Calculated properties

r²SCAN run on MnPtZn2 (Pmmn) finished: largest spin moment within a sphere = 3.92 μB
r²SCAN run on V2Ru3Pt (I41/amd) finished: states at Fermi level with spin-orbit coupling = 1.15 per eV per atom, cohesive energy with spin-orbit coupling = 5.69 eV/atom